First-principles data

Calculations on a (010) slab of LiSbS in P2₁/m (19.6 Å film) with r2SCAN+D4+SOC (remark: doubtful: it includes the strain energy of another functional's geometry) yield a surface formation energy of 0.5 J m-2.
Calculations on a (100) slab of KCsS in P4/nmm (10.1 Å film) with LDA (remark: doubtful: it includes the strain energy of another functional's geometry) yield a surface formation energy of 0.3 J m-2.
Calculations on a (110) slab of LaMg₈ in I4/mmm (20.3 Å film) with HSEsol (remark: doubtful: it includes the strain energy of another functional's geometry) yield a surface formation energy of 0.8 J m-2.
With PET-MAD-S 1.6 (machine-learned potential), we obtain for the (311) surface of PtCu3 in Pm-3m (4.4 Å film) a surface formation energy of 2.0 J m-2.
Calculations on a (001) slab of KTaO₃ (potassium tantalate) in C2/c (10.5 Å film) with vdW-DF (remark: doubtful: it includes the strain energy of another functional's geometry) yield a surface formation energy of 0.6 J m-2.
With r2SCAN, we obtain for a (001) slab of Cu₂NiLa in P1̄ (12.0 Å film) a surface formation energy of 1.2 J m-2.
With r2SCAN, we obtain for a (100) slab of GaIn₂As₃ in Cmc2₁ (4.1 Å film) a surface formation energy of 0.5 J m-2.
With r2SCAN, we obtain for the (001) surface of Ti3VO8 in Immm (9.7 Å film) a surface formation energy of 0.7 J m-2.
With r2SCAN+D4, we obtain for a (110) slab of tetragonal cerium dicarbide in I4/mmm (13.1 Å film) a surface formation energy of 0.9 J m-2.
With HSE06, we obtain for a (112̄0) slab of BiAgBa in P6̄m2 (7.3 Å film) (remark: doubtful: it includes the strain energy of another functional's geometry) a surface formation energy of 0.6 J m-2.
With MS0, we obtain for a (110) slab of RhMo in P4/mmm (5.8 Å film) (remark: doubtful: it includes the strain energy of another functional's geometry) a surface formation energy of 3.3 J m-2.
Calculations on the (110) surface of MgScZnIn in F-43m (21.6 Å film) with HISS (remark: doubtful: it includes the strain energy of another functional's geometry) yield a surface formation energy of 0.9 J m-2.
With PBEsol, we obtain for a (100) slab of In₅P₄As in I4̄ (14.0 Å film) a surface formation energy of 0.9 J m-2.
Calculations on a (0001) slab of Pt₂Rh₇ in P3̄1m (13.2 Å film) with mBEEF (remark: doubtful: it includes the strain energy of another functional's geometry) yield a surface formation energy of 2.2 J m-2.
With MACE-MPA-0 (machine-learned potential), we obtain for a (100) slab of Pt₂IrMo₃ in P2/m (4.9 Å film) a surface formation energy of 2.1 J m-2.
With PBEsol, we obtain for a (010) slab of BiAgBaSe₃ in P2₁/m (8.5 Å film) a surface formation energy of 0.5 J m-2.
Calculations on the (110) surface of Co5CuGa4 in P4/mmm (4.0 Å film) with MACE-MPA-0 (machine-learned potential) yield a surface formation energy of 1.5 J m-2.
Calculations on the (11-20) surface of Mg3TiRh4 in R-3m (8.7 Å film) with r2SCAN+D3(BJ) (remark: doubtful: it includes the strain energy of another functional's geometry) yield a surface formation energy of 2.2 J m-2.
With PBEsol, we obtain for a (100) slab of Fe₇Si in I4/mmm (3.9 Å film) a surface formation energy of 2.7 J m-2.
With optB88-vdW, we obtain for a (010) slab of Ti₃Hf₂Ge₄ in P2₁/c (10.3 Å film) (remark: doubtful: it includes the strain energy of another functional's geometry) a surface formation energy of 2.1 J m-2.
With LDA, we obtain for the (100) surface of YSc2ZrSb2 in I4mm (6.2 Å film) (remark: doubtful: it includes the strain energy of another functional's geometry) a surface formation energy of 1.4 J m-2.
With PBEsol, we obtain for a (100) slab of ZnRh₃Hf₄ in I4/mmm (11.6 Å film) (remark: doubtful: the cells may differ in a second way, such as a distortion that only some of them made, so their differences needn't come from the stated change) a surface formation energy of 1.7 J m-2.
With r2SCAN+rVV10, we obtain for a (101̄0) slab of kotulskite (palladium monotelluride) in P6₃/mmc (14.4 Å film) (remark: doubtful: it includes the strain energy of another functional's geometry) a surface formation energy of 0.7 J m-2.
Calculations on a (110) slab of Zn₄Pt₅Fe in P4/mmm (7.9 Å film) with SevenNet-l3i5 (machine-learned potential) yield a surface formation energy of 1.4 J m-2.